DFT results

SCAN gives Ta2CrGe3C6 (space group P3m1, no. 156) a density of states within about 0.4 eV of the Fermi energy of 0.258 states/eV per atom, a DOS spin polarization near E_F of 0.81 % and a largest atomic spin magnetic moment of 2.411 Bohr magnetons.
MACE-MPA-0 (machine-learned potential) gives NiCu6 (space group Fmmm, no. 69) a mean atomic volume of 11.9 Å^3/atom.
MACE-MPA-0 (machine-learned potential) predicts that low cristobalite (SiO2) has an energy difference ΔE with respect to the P6222 phase of -12.18 meV/atom.
PET-OMAD-S (machine-learned potential) gives Sc2Y2GaSb5 (space group R-3m, no. 166) a mean atomic volume of 26.1 Å^3/atom.